trigonal CuAsSe (P-3m1, trigonal)
functional: HISS+SOC
theoretical band gap: 0.00 eV

NH$_{4}$Cl phase III
functional: DD-r2SCANH
theoretical band gap: 8.47 eV

Br (I4/m)
functional: HSE06+D3
remark: doubtful: two programs disagree under rVV10
theoretical band gap: 2.90 eV

Tl2ZrBr5I (I4mm)
functional: DFT-HSE06
theoretical band gap: 3.25 eV

tetragonal Cs$_{4}$TlCl$_{5}$ (I4, tetragonal), +2.4% [100] uniaxial strain
functional: N12-SX
theoretical band gap: 5.27 eV

orthorhombic Sr$_{2}$PdO$_{4}$ (Cmmm, orthorhombic)
functional: vdW-DF3-opt1
theoretical band gap: 0.61 eV

orthorhombic AlInSbBi (Pmm2, orthorhombic)
functional: vdW-DF2
theoretical band gap: 0.00 eV

Pb4S3O (Pm)
functional: DFT-HSE06
theoretical band gap: 0.62 eV

trigonal ordered Ga$_{0.75}$Al$_{0.25}$As$_{0.25}$Sb$_{0.75}$ (P3m1, trigonal), -3% [11-20] uniaxial strain, lateral dimensions fixed
functional: DFT (LDA)
theoretical band gap: 0.00 eV

monoclinic ordered Hf$_{0.75}$Zr$_{0.25}$O$_{2}$ (P2/m, monoclinic)
functional: HSE12
theoretical band gap: 5.92 eV

cubic LiNbOsSn (F-43m, cubic)
functional: LAK
theoretical band gap: 0.70 eV

rock-salt HfC (Fm-3m), +1.5% uniaxial strain along [110], other dimensions held
functional: DFT-r2SCAN
theoretical band gap: 0.00 eV

Zn3TeO2 (Cmc21)
functional: DFT-HSE06
theoretical band gap: 1.46 eV

orthorhombic CaAg$_{3}$Ga$_{2}$ (Cmmm, orthorhombic), +2% (001) biaxial strain
functional: DFT-r2SCAN
theoretical band gap: 0.00 eV

orthorhombic TiW$_{2}$C$_{2}$ (Immm, orthorhombic)
functional: AM05
theoretical band gap: 0.00 eV

tetragonal Sc$_{2}$MnAuC (P4/mmm, tetragonal), under 4 GPa
functional: HSE03
remark: not the ground state
theoretical band gap: 0.00 eV

SrCaCoAl (Cm)
functional: DFT-HSE06
theoretical band gap: 0.00 eV

MgS (F-43m)
functional: DFT-HSE06
theoretical band gap: 4.53 eV

tetragonal ordered Mo$_{0.5}$W$_{0.5}$S$_{3}$ (P4/n, tetragonal)
functional: DFT-HSE06
theoretical band gap: 1.89 eV

orthorhombic TiWN$_{2}$ (Pmmn, orthorhombic)
functional: DFT-PBEsol
theoretical band gap: 0.00 eV

tetragonal TaAl$_{2}$ (P4/nmm, tetragonal)
functional: HISS
theoretical band gap: 0.00 eV

trigonal CaZn$_{2}$O$_{3}$ (P31m, trigonal)
functional: CAM-B3LYP
theoretical band gap: 6.22 eV

Ni2SiO4 (Fd-3m), -1.6% biaxial strain in the (110) plane
functional: PBEsol+DMFT
theoretical band gap: 5.63 eV

cubic Ba$_{2}$ZrPbO$_{6}$ (Fm-3m, cubic)
functional: vdW-DF-C09
theoretical band gap: 1.90 eV